First-principles data

crystal & space group & system & functional & remark & ordinary Hall coefficient R$_{0}$ at 295 K in a weak field parallel to a (negative for electron-like carriers) [×10⁻¹⁰ m³/C] & low-field ordinary Hall coefficient R$_{H}$ at 295 K for B ∥ c [×10⁻¹⁰ m³/C] & direction-averaged ordinary low-field Hall coefficient R$_{H}$ at 295 K (negative for electrons) [×10⁻¹⁰ m³/C] \\
\hline
SrHg2In2 & I4/mmm & r2SCAN structure & PBEsol + Boltzmann transport with a constant relaxation time & the same calculation in r2SCAN missed its lab check on Hall coefficients for a constant mean free path; a component's sign depends on the scattering that is assumed & 2.77 & -0.166 & 1.79 \\